* actinium platinum silicide AcPtSi in I41md, no. 109: r²SCAN mismatch between the occupied Pt d states and those of Cu 0.45 eV